Simulation summary

At the r²SCAN level, cleavage along a (10-10) plane doped with C at Al sites in AlN (P63mc) (WZ structure, 1 C per 4 primitive 2D cells (1.62 per nm²), cell charge q = 0, layer spacing at the cut 1.79 Å, Al and N outermost on each face, C in the still intact crystal) shows a partial charge on carbon from Bader analysis of 0.86 e, a shortest C-N interatomic distance of 1.491 Å, a local magnetic moment on C of 0.48 Bohr magnetons and a dilation normal to the plane of the sheet of -0.06 Å.
According to DD-RSH-CAM, Fe in an interstitial position in ordered ZnSe0.25S0.75 (P-43m) (ordered phase of the alloy) (remark: a lower state may be missing; this method missed its lab check on levels) has a full width at half maximum of the emission band at 300 K for hole capture at charge +1 of 0.40 eV.
According to RPBE, PtAl2 (Fm-3m) (CaF2-type, under pure shear stress on (001) along [110]) has a true stress in shear at 1.4% strain of 0.63 GPa, a true stress in shear at 3.5% strain of 1.47 GPa and a true stress in shear at 7% strain of 2.98 GPa.
At the r2SCAN-D4/SMD//B3LYP-D4 with 12 explicit outer waters level, the 2-electron reduction of aqueous [GeF3(OH)2]⁻ to [GeF3]⁻ with uptake of 2 H⁺ and loss of 2 H2O (remark: the method's mean absolute error on like measurements is 0.30 V) shows a standard reduction potential vs. SHE of -0.25 V.
At the PW6B95-D3(BJ)//ωB97X-D3(BJ) (ωB97X-V for some structures) level, the gas-phase oxidative addition Ru(cymene) + CH4 → RuH(cymene)(CH3) (cymene: p-cymene) (remark: the same calculation in ωB97M-V missed its lab check on transition metals' reaction enthalpies) shows a heat of reaction ΔH at 298 K of -76.8 kJ mol⁻¹.
At the HISS level, a regular Hf-O bond in the interfacial region of orthorhombic Hf0.5Zr0.5O2(100) on amorphous Al2O3 (0.0 Å into the amorphous Al2O3 from interface 1, total charge 0, reaction: among the atoms of Hf-O + H2, a step that breaks Hf-O and H-H and forms Zr-H, Al-H and O-H) (remark: one path at one site in one model; a more direct path may be much lower; more than one step, with one saddle converged; not checked against measurements) shows an energy of the transition state with respect to the neutral site plus free H2 of 2.27 eV.
At the PBEsol on HSE06 geometries level, a substitutional Ir impurity at the Sn site in rutile SnO2 (charge +1, spin 1, about D2h symmetry, nucleus: O with 1 Ir at 1.94 Å and 2 Sn at 2.15 Å, 1.94 Å from the atom with the most spin, mean of 2 alike) shows a ¹⁷O hyperfine coupling (Axx + Ayy + Azz)/3 of -2.09 MHz, an anisotropic ¹⁷O hyperfine coupling constant b (A∥ = a + 2b) of -8.83 MHz, a ¹⁷O quadrupolar coupling constant CQ of 5.65 MHz and a site spin magnetisation (Voronoi-cell integration) of 0.168 electrons.
According to r2SCAN+rVV10, HfO2:Gd (Pca2₁, 6.25% cation-site substitution, 1.56% of O sites vacant for charge balance) ((111) film with εxx = εyy = +1% in the film plane, one Hf30Gd2O63 SQS supercell, homogeneous reversal via space group Pbcm, O atoms traversing the cation planes) (remark: this method missed its lab check; real films switch at far lower fields) has a theoretical intrinsic coercivity from the steepest slope of the polarization-reversal path, forward of 19.4 MV/cm and a theoretical intrinsic coercivity from the steepest slope of the polarization-reversal path, backward of 18.6 MV/cm.
At the PBEsol ΔSCF on r2SCAN+rVV10 geometries level, a surface Hf atom (bonded to 4 O, and to 3 F of the adsorbate; 0.8 Å below the adsorbate-free surface's top heavy atom) beside reacted MoF6 (split into F4Mo (on Hf and O) and 2 × F (on Hf)) on bare monoclinic HfO2(001) (coverage 0.95 per nm²) (remark: its lab check passed, but had no case like this; the surface is metastable, as it has a lower form; its calibration, in a metal, may not carry over; other products may be lower; less sure for a transition metal in a compound) shows a Hf 4f7/2 BE (vs. E_vac of the adsorbate-free surface, one-point calibration to experiment) of 22.06 eV.
According to r²SCAN, a Ga atom (bonded to 4 O; 3.70 Å from the defect) at an O vacancy (charge 0; the missing O was bonded to 3 Ga; nearest metals Ga at 1.5 Å, Ga at 1.8 Å, Ga at 2.4 Å, Ga at 2.9 Å and In at 3.6 Å) in amorphous InGaO_x (In/Ga = 1/5) (remark: such values missed their lab check; a learned potential made the glass) has a ⁷¹Ga quadrupole coupling C_Q (eQV_zz/h) of 13.4 MHz and an EFG asymmetry parameter η of 0.17.
At the HSE06 on r2SCAN geometries level, a Zn atom (bonded to 3 O; 3.43 Å from the defect) at an O vacancy (charge 0; the missing O was bonded to 1 In and 3 Zn; nearest metals Zn at 1.8 Å, Zn at 1.9 Å, In at 2.2 Å, Zn at 2.8 Å and Zn at 3.4 Å) in amorphous InZnO_x (In/Zn = 1/3) (remark: such values missed their lab check; a learned potential made the glass) shows a ⁶⁷Zn quadrupole coupling constant (C_Q) of 54.9 MHz.
At the LAK level, F-for-O substitution in amorphous HfO2 and amorphous SiO2 sandwiched between TiN(001) electrodes with 1.7 extra O per nm² (7.5 Å from the electrode's outer plane at interface 1 (with the amorphous HfO2), in the amorphous HfO2, at a site bonded to 3 Hf, 8.6×10¹³ per cm²) (remark: one site in one model; includes a wider rearrangement of the stack; not checked against measurements) shows an E^f at EF of the metal electrode, vs. F2 and O2 molecules of 1.40 eV.
At the harmonic transition-state theory on rev-vdW-DF2 level, the SiH3SiHSiH3–H bond-breaking step Si3H8* → SiH3SiHSiH3* + H* on Ni-terminated δ-Ni2Si(100) (b < a < c) with 13.4 Si nm⁻² preadsorbed (supercell area of 1.05 nm²) (remark: this method missed its lab check on clean surfaces' barriers) shows a log10(kf/s⁻¹) at 200 °C of 8.3, a log10(kf/s⁻¹) at 300 °C of 9.0, a log10(kf/s⁻¹) at 400 °C of 9.5 and a log10 of the probability of reaction per surface impingement from the gas at 300 °C of -2.4.
According to rev-vdW-DF2, an ordered monolayer of the carboxylic acid C13H23F3O2 (R-COOH → RCOO* + ½ H2, R = 12,12,12-trifluorododecyl) on bare Cu(100) (remark: not checked against measurements; a small difference, which magnifies errors) has an incremental reaction energy per added molecule (3.16 → 3.94 nm⁻², negative if exothermic) of -2.0 eV and an incremental reaction energy per added molecule (3.94 → 4.51 nm⁻², negative if exothermic) of -1.6 eV.
According to r²SCAN, an extra N atom in amorphous W36Si14N50 (mean over cells, without zero-point energy) (remark: not checked against measurements; an unconverged hop may be higher; one hop may have a higher saddle; leaves out a cell with no converged saddle; exchange with the host's own atoms wasn't searched, and may be easier; for H in metallic glasses such barriers are mostly above the measured ones; a learned potential made the glass) has an activation energy of permeability (per atom, from N2 gas) of 1.92 eV and an activation energy for diffusion of 3.64 eV.
At the r²SCAN level, an O atom (bonded to 1 In and 3 Ga at 1.86 to 2.65 Å) in amorphous InGaO_x (In/Ga = 2/1) (quenched sample no. 4, free of defects) (remark: such values missed their lab check; a learned potential made the glass) shows a nuclear quadrupole coupling constant C_Q of ¹⁷O of 5.10 MHz and an EFG asymmetry parameter η of 0.14.
According to TASK, interstitial H near the interface of Al2O3 on Al0.25Ga0.75N(0001) (2.1 Å into the amorphous Al2O3 from interface 2, the N face, (000-1), of Al0.25Ga0.75N against Al2O3, bonded to 1 O at charge +1, bonded to 2 Al at charge -1) (remark: one site in one model; a metastable level in HSE06; its depth differs with its charge; the same calculation in HSE06 missed its lab check) has an Et − Ev (0/-1), Al0.25Ga0.75N of 0.58 eV.
According to r2SCAN molecular dynamics, the recoil ejection of Zr from the surface of fluorinated monoclinic ZrO2(001), with 7.5 bridging F per nm² (kick along the outward normal to the Zr atom, which has 4 Zr-O and 2 Zr-F bonds to the surface and lies 1.14 Å below the highest atom, 1.07 nm² cell at 0 K, one trajectory after a recoil of 13.94 eV, the departing fragment being the kicked atoms with any ligands that hung on them, less any that have broken away) has a F_max, restoring force on the departing fragment of 6.29 eV/Å and a vertical rise of the escaping fragment at the force maximum of 0.52 Å.
At the r²SCAN level, a substitutional vanadium impurity at the Ge site in rutile GeO2 (P42/mnm) (minimum-energy configuration at every charge state) (remark: not checked against measurements) shows a relaxation volume in charge state +1 with the Fermi level at the valence band maximum of 1.3 Å³, a relaxation volume for q = +1, EF at the CBM of 9.5 Å³, a change in formation energy per unit tensile biaxial strain in the (001) plane for charge state +1 with the Fermi level at the valence band maximum of -41 meV/% and a ∂E_form/∂ε for [100] uniaxial loading with free lateral relaxation, tensile strain positive, charge +1, Fermi energy at the VBM of -11 meV/%.
According to r2SCAN+rVV10, the band of the bend of GeH bonded to B and two Ge (mixed with the rock of BH2 bonded to two Ge; the higher in wavenumber of 2 such; one mode per cell) at the reacting site after the step BH3(g) → BH2* + H* (at the two atoms of one dimer (bare Ge and bare Ge)) on (2×1) reconstruction of clean Ge(001) (2.6 nm² surface cell) (remark: other bonds also changed, which the equation doesn't show; the product may have lower forms) has a relative contribution of the named vibration to the band of 69 %.
At the GGA-PBEsol level, randomly placed Zr atoms on Si sites in Zr2Si (I4/mcm) (6.2 per 100 lattice sites, or 19% of the Si sites) shows an rms displacement u_rms of atoms from their lattice sites of 0.10 Å and an ε_max, largest principal strain against the volume-matched perfect crystal, in any cell, ±2 pp of 1.7 %.
At the rev-vdW-DF2 level, the reaction Al(N(CH3)2)Cl* → Al(N(CH3)2)* + Cl* on Al-terminated Ni2Al3(10-11) (remark: this method missed its lab check) shows a forward barrier Ea,fwd, referenced to the adsorbed reactant of 0.45 eV.
At the r²SCAN level, one impact of a neutral 25 eV Cl atom on bare Si(100), with buckled dimers (p(2×2)) (incident along the normal, aimed at a point 0.1 Å from the highest Si atom, on a line that passes 0.10 Å from Si at the top and 1.82 Å from Si 1.4 Å below the top, slab at 0 K) (remark: not checked against measurements; the slab is thin for this impact; not converged with the k-mesh; one trajectory, not a mean) shows a lasting ΔE: relaxed slab with Cl and whatever it lost, at rest, minus pristine slab and free Cl of 4.72 eV.
According to DLPNO-CCSD(T)/CBS//B3LYP-D4 plus ωB97M-V/SMD solvation, the aqueous oxidation of the Si-B bond of SiH2(OH)-BH3⁻ (a cluster model of boron-doped silicon) by H2O2 with HCl (concerted oxidation pathway, 3 extra explicit waters, 1 mol L⁻¹ pre-associated etchant) (remark: this method missed its lab check; another of the molecules may react from a side branch more easily; a lower path may exist) has a ΔG‡ at 25 °C (maximum rise in G from the reactants or any prior on- or off-path minimum) of 114.6 kJ mol⁻¹ and a per-bond log10 TST rate (rate in s⁻¹) for 1 M preassociated etchant at T = 25 °C of -7.3.
According to r2SCAN+rVV10, FE Hf0.5Zr0.5O2(111) (Pca2_1) between (111)-oriented platinum plates with no voltage across them (6 cation planes thick, ordered alloy, fcc Pt strained to fit the film, abrupt single-domain model, polarization counted from cubic fluorite, with Y in place of all the outermost cations and 1/2 O removed for each outermost cation at its top interface, polarized away from the top interface, planes counted from the interface that the polarization points away from) (remark: not checked against measurements) has a local cation–anion polar displacement normal to the interface at cation plane 2 of 0.12 Å, a local cation–anion polar displacement normal to the interface at cation plane 3 of 0.13 Å, a local cation–anion polar displacement normal to the interface at cation plane 4 of 0.13 Å, a local cation–anion polar displacement normal to the interface at cation plane 5 of 0.13 Å and a local cation–anion polar displacement normal to the interface at cation plane 6 of 0.19 Å.
At the harmonic transition-state theory on optB88-vdW//rev-vdW-DF2 level, the reaction Ir(EtCp)(chd)* → Ir(cyclo[C(CHCH3)CHCHCHCH])(chd)* + H* on Ir(211) precovered with 7.7 CO per nm² (1.82 nm² cell, chd: 1,3-cyclohexadiene) (remark: the same calculation in rev-vdW-DF2 missed its lab check on clean surfaces' barriers; an adsorbate's ring lies on the surface, and has nearly left its metal; the barrier may be far too high, as the path may not begin at the reactant's lowest pose; may be too fast, as any rise to the separated fragments isn't counted) shows a log10(kf/s⁻¹) at 200 °C of -4.1, a log10(kf/s⁻¹) at 300 °C of -1.2 and a log10(kf/s⁻¹) at 400 °C of 0.8.
According to LAK + Landauer transport, W solute at the fcc Rh Σ3 (111)[1-10] STGB (coherent twin) (replacing Rh, 1.33 solute atoms per nm²) (remark: the same calculation in r2SCAN missed its lab check on pure metals' clean boundaries; may not be converged) has a RA_doped − RA_clean of 0.0645 fΩ m², a specific resistance (resistance × area) of 0.132 fΩ m², a R̄ of 22.8 % and a Landauer G/A of 1.729 ×10¹⁵ S/m².
According to r²SCAN, Hf0.5Zr0.5O2:Ca (Pca2₁, 6.25% cation-site substitution, 3.12% of O sites vacant for charge balance) (epitaxially strained to the (111) plane of the polar phase at 0% biaxial strain, in its own lowest-energy orientation, single Hf15Zr15Ca2O62 SQS) (remark: not checked against measurements) has a smallest pseudocubic lattice constant of 5.059 Å, an intermediate pseudocubic lattice parameter of 5.122 Å and a pseudocubic long-axis length of 5.267 Å.
According to RPBE on rescaled rev-vdW-DF2 geometries, carbon interstitial in the subsurface region of Al3Ti(110) (Al-terminated) (1.4 C atoms/nm², lowest-energy site 2.15–5 Å below the surface) (remark: the same calculation in rev-vdW-DF2 missed its lab check on pure metals) has an absorption energy (C referenced to gas-phase CH4 − 2 H2, negative = exothermic) of 1.86 eV and a relative energy (on-surface carbon taken as zero) of -0.68 eV.
According to r2SCAN+rVV10, a surface Ta atom (bonded to H and 10 Ta, and to Si of the adsorbate; level with the adsorbate-free surface's top heavy atom) beside reacted SiHCl3 (split into ClSi (on Ta), H (on Ta) and 2 × Cl (on Ta)) on Ta(110) (clean surface) (at a coverage of 0.81/nm²) (remark: other products may be lower) has a d_Ta-H of 2.00 Å, a min. Ta-Ta bond distance of 2.74 Å, a length of the longest tantalum–tantalum bond of 3.56 Å and a r(Ta_surf–Si_ads) of 2.48 Å.
According to r²SCAN, Rh migration by the vacancy mechanism in WC (P-6m2) (on W's site, paired with a vacancy of W) (remark: this method missed its lab check) has a Q at fixed vacancy concentration of 3.32 eV.
According to HISS, Al on C's site next to a vacancy of C in C (Fd-3m) (net spin 1 μB at charge -2 and 0 μB at charge -3) (remark: an unsure charge correction; this method missed its lab check) has an E(−3/−2) - E_VBM of 3.93 eV and an E_CBM - E(−3/−2) of 2.09 eV.